Crystal & Space group & Method & Elastic shear modulus [GPa] & Young's modulus (Y) [GPa] \\
\hline
trigonal O$_{12}$Rb$_2$TeW$_3$ & P31c, No. 159 & r2SCAN & 27 & 70 \\
rhombohedral Cu$_3$Gd$_2$Mn$_2$Ni$_5$ & R3m, No. 160 & r2SCAN & 56 & 147 \\
tetragonal MnPd$_2$Sc & P4/mmm, No. 123 & r2SCAN & 37 & 101 \\
cubic InPt$_2$Sc & Fm$\bar{3}$m, No. 225 & r2SCAN & 27.6 & 78.1 \\
Rb3Ag2GaS4 & P21/c & r2SCAN+rVV10 & 8 & 21 \\
tetragonal O$_8$Pt$_2$SnZn$_2$ & P4$_3$2$_1$2, No. 96 & r2SCAN & 47 & 127 \\
Ti3Po2O10 & P1 & r2SCAN & 40 & 103 \\
monoclinic Al$_2$N$_3$OP & P2$_1$/m, No. 11 & r2SCAN & 83 & 218 \\